Simulation summary

1. La1 Pt1 Sb1 (space group #186): DFT-r2SCAN net magnetic moment μ 0.0 Bohr magnetons per atom
2. Cs2 Pd1 S2 (space group #71): r²SCAN+rVV10 net magnetic moment μ 0.0 Bohr magnetons per atom
3. Ag1 Ga2 Li1 S4 (space group #82): DFT-r2SCAN net magnetic moment μ 0.0 Bohr magnetons per atom
4. Cd2 K2 P1 Sn1 (space group #129): DFT-r2SCAN net magnetic moment μ 0.0 Bohr magnetons per atom
5. Ag1 Mg1 S3 Y1 (space group #156): DFT-PBEsol net magnetic moment μ 0.0 Bohr magnetons per atom
6. La3 Th2 (space group #166): r²SCAN+rVV10 net magnetic moment μ 0.0 Bohr magnetons per atom
7. Bi12 O20 Si1 (space group #197): DFT-r2SCAN net magnetic moment μ 0.0 Bohr magnetons per atom
8. Ir1 La1 S3 (space group #63): DFT-r2SCAN net magnetic moment μ 0.0 Bohr magnetons per atom